Simulation summary

Calculations on the reaction Ru(EtCp)(NC4H4) → C11H12NRu* + H* (by C-H scission; Ru(EtCp)(NC4H4) = (ethylcyclopentadienyl)(pyrrolyl)ruthenium) at a full inhibitor layer of butanethiol (bound by BuSH → C4H9S* + ½ H2; 5.7 per nm²), less one molecule per cell, on Ru(0001) (clean surface) (surface cell area 1.57 nm², p = 10 Pa) with transition-state theory on optB88-vdW//r²SCAN+rVV10 (remark: not checked against measurements; an unconfirmed saddle; with estimated vibrations) yield an Arrhenius activation energy of the reaction from the adsorbed state at 250 °C of 1.26 eV, a decadic logarithm of the rate coefficient in s⁻¹ for reaction out of the adsorbed state at 250 °C of 0.5, a common logarithm of the rate coefficient for the reverse process (per second) at 250 °C of 4.8 and a log10 γ (γ = reaction probability per collision) at 250 °C of -10.1. With r²SCAN on r²SCAN+rVV10 geometries, we obtain for the reaction Si-C + NH3 → Si-NH2 + H-C of one molecule with one Si-C bond in a-SiOCN containing 11 at.% H (Si40O40N18C10H14 cell) (at a representative 1.88 Å Si–C bond, attacked Si coordinated by 2 O, 1 N and 1 C, leaving C by 2 H and 2 Si at 106°, 106° and 129° to the bond) (remark: the same calculation in r2SCAN+rVV10 missed its lab check on reaction energies; the glass is a bond-switching model) an energy of the product minus that of the free molecule plus the empty glass of 1.11 eV. Calculations on a surface Zr atom (bonded to 7 O, and to O of the adsorbate; 1.2 Å below the adsorbate-free surface's top heavy atom) beside the adsorbed product of the step OH* + MeSO3H → O3SMe* + H2O on hydroxylated m-ZrO2(-111) slab with 4.5 bridge-bonded OH per nm² of surface (adsorbate coverage of 0.75 per nm²) with r²SCAN ΔSCF on r²SCAN+rVV10 geometries (remark: its lab check passed, but had no case like this; its calibration, in a metal, may not carry over; the product may have lower forms; less sure for a transition metal in a compound) yield a Zr 3d5/2 binding energy (referenced to the vacuum level of the adsorbate-free surface, calibrated to one measured line) of 186.57 eV. Calculations on an In atom (bonded to 5 O; 2.86 Å from the defect) at an O vacancy holding two H (charge +2; as one H on metal and a hydroxyl; the missing O was bonded to 2 In, 1 Ga and 1 Zn; nearest metals In at 2.0 Å, In at 2.2 Å, Ga at 2.2 Å, Zn at 2.9 Å and Ga at 3.4 Å) in amorphous In-Ga-Zn oxide (In:Ga:Zn = 3:1:2) with LAK on r²SCAN geometries (remark: such values missed their lab check, which had only other elements; a learned potential made the glass) yield a ¹¹⁵In NQCC (C_Q) of -185 MHz. With r²SCAN + transition-state theory with r²SCAN vibrations, we obtain for the Cu vacancy on Al-terminated D513 Cu2Al3(0001) (bulk-terminated surface) (remark: this method missed its lab check on pure metals' adatoms; its lowest form is Al vacancy plus Al on Cu's site; a lower path may exist; another, rearranged cut of this plane is lower; this ideal face wouldn't be stable in equilibrium) a log10 of the surface-defect hopping diffusivity in cm²/s at 300 °C of -15.1, a log10 surface mass diffusivity δD [cm³/s], stoichiometric crystal, 100 °C of -44.5, a log10 surface mass diffusivity δD [cm³/s], stoichiometric crystal, 300 °C of -31.4 and a log10 surface mass diffusivity δD [cm³/s], stoichiometric crystal, 400 °C of -27.8. Calculations on Be-doped rock-salt MgO (1 Be replacing Mg in 16 formula units) ((001) film clamped to the lattice of VN, space group Cm, pseudocubic axes a ≤ b) with PBEsol (remark: not checked against measurements; includes local shifts around the defects) yield a mean Mg polar displacement ⟨ua⟩ of 0.009 Å, a mean polar displacement Δ_Mg along b of 0.009 Å, a c component of the average Mg polar displacement of 0.023 Å and a point-charge polarization with formal ionic charges of 9.1 μC/cm2. Calculations on an added Ru atom in a-Nb2O5 (charge: 0, configurational average over supercells) with r²SCAN (remark: a learned potential made the glass) yield a Bader charge of Ru at the transition state of migration of 0.72 e, a net spin moment at the migration saddle point of 0 Bohr magnetons, a shortest interatomic distance to Ru at the migration transition state of 1.99 Å and a host strain energy at the saddle point of the hop of 3.39 eV. With r²SCAN, we obtain for an O atom (bonded to 2 In and 1 Zn; 2.53 Å from the defect) at an O vacancy holding two H (charge 0; as two H on metals; the missing O was bonded to 2 In, 1 Ga and 1 Zn; nearest metals Zn at 2.0 Å, Ga at 2.4 Å, In at 2.5 Å, In at 2.5 Å and Ga at 3.3 Å) in low-density a-InGaZnO4 (ρ = 4.75 g/cm³) (remark: not checked against measurements; a learned potential made the glass; with the core hole its sign may differ) an initial-state O 1s binding energy relative to the average for oxygen in the defect-free film of -0.14 eV and a ΔEB(O 1s, initial state) with respect to the same site in the defect-free cell of -0.11 eV.